Computed values

| formula | space group | system | method | result |
|---|---|---|---|---|
| Pb$_3$ZrTi$_2$O$_9$ | Pmm2, #25 | - | DFT-PBEsol | heat of formation -2.42 eV/atom |
| C | - | sheet, +2.4% uniaxial strain in its plane, at right angles to a shortest lattice vector | DFT-PBEsol | average nearest-neighbour interatomic distance 1.428 Å; distance between the outermost atomic planes 0.000 Å; smallest first-neighbour distance of carbon 1.428 Å; d$_{max}$ from C to its first coordination shell 1.450 Å; in-plane lateral strain -0.409 % |